TiSiC2 (space group P3m1), vanadium atom occupying a titanium lattice site (site 1 of 3), 1 out of 9 / DFT (PBEsol) / lattice parameter a 3.174 Å / c-axis length 15.79 Å / average distance from the dopant site to its 4 nearest neighbors 1.901 Å / ΔV/V (per-atom volumes) -0.849 %
MoWTa2Se8 (space group Pmm2) / PBE+D3(BJ) / lattice parameter a 3.352 Å / b-axis lattice constant 12.63 Å / c-axis length 5.814 Å
AlScN2 (space group P3m1), silicon atom occupying an aluminum lattice site, x_Si = 25% / DFT (PBE) / lattice parameter a 3.295 Å / c-axis length 5.327 Å / average distance from the dopant site to its 4 nearest neighbors 1.823 Å / ΔV/V (per-atom volumes) -0.578 %
SnBiSbTe4 (space group R-3m) / r²SCAN+rVV10 / lattice parameter a 4.372 Å / c-axis length 84.64 Å / D_calc 6.825 g cm⁻³ / average nearest-neighbor distance ⟨d_NN⟩ 3.075 Å / mean layer spacing 14.11 Å